DFT results

compound & space group & system & method & remark & result \\
\hline
Ba2HgSbBi & Cmc21 & Ge substituting for Sb, 1 in 6 & r2SCAN meta-GGA & doubtful & substitutional energy 1.54 eV \\
CuAg$_{3}$In$_{4}$Te$_{8}$ & Cm, #8 & - & r2SCAN meta-GGA & - & mean separation ⟨d⟩ between silver and its 4 closest neighbors 2.785 angstrom; mean separation ⟨d⟩ between copper and its 4 closest neighbors 2.596 angstrom \\
Mg$_{5}$La$_{2}$Y & I4/mmm, #139 & - & r2SCAN meta-GGA & - & V/N 28.0 Å^3/atom \\
Tl$_{2}$MnSiSe$_{4}$ & I$\bar{4}$2m, #121 & (100) surface plane, film thickness 11.9 Å & r2SCAN meta-GGA & not the ground state & maximum spin magnetic moment on a single atom 4.464 Bohr magnetons \\